Calculated properties

Task: estimate the PBE result for AlInN2 (space group Cm, no. 8).
Answer: cell parameter a 11.01 Å, b-axis length 3.328 Å and cell parameter along the c axis 9.471 Å